DFT results

crystal	space group	functional	result
Al8Fe4U	I4/mmm	r2SCAN	imaginary part of the dielectric constant due to interband transitions at 0.5 eV 51; imaginary part of the dielectric constant due to interband transitions at 0.75 eV 42; imaginary part of the dielectric constant due to interband transitions at 1 eV 40; imaginary part of the dielectric constant due to interband transitions at 1.25 eV 38; imaginary part of the dielectric constant due to interband transitions at 1.5 eV 34; imaginary part of the dielectric constant due to interband transitions at 2 eV 23
ScBa2O4	I4/mmm	r2SCAN	imaginary part of the dielectric constant due to interband transitions at 3 eV 0.02; imaginary part of the dielectric constant due to interband transitions at 5 eV 0.16
Au2Rh2Ca5	Cmce	r2SCAN	imaginary part of the dielectric constant due to interband transitions at 3 eV 8.8; imaginary part of the dielectric constant due to interband transitions at 5 eV 4.0
Ga2AgTe4	P-42m	r²SCAN+rVV10	imaginary part of the dielectric constant due to interband transitions at 3 eV 5.7; imaginary part of the dielectric constant due to interband transitions at 5 eV 11